[PBEsol ΔSCF on r2SCAN+rVV10 geometries] hydroxylated monoclinic HfO₂(1̄11) surface (2.3 terminal OH/nm², 2.3 bridging OH/nm²), Hf atom (in C6H15HfN2; bonded to 2 N and C, and to 2 O of the surface) of the adsorbed product of the step O-Hf(NEtMe)3* → O-Hf(NEtMe)(NMeCHMe)* + HNEtMe (earlier: Hf(NEtMe)4 binds at O-H and loses NEtMe as HNEtMe), adsorbate coverage of 0.76 per nm² (remark: its lab check passed, but had no case like this; the product may have lower forms; less sure for a transition metal in a compound): core-level Hf 4f7/2 binding-energy shift (relative to the substrate's own line) = -0.79 eV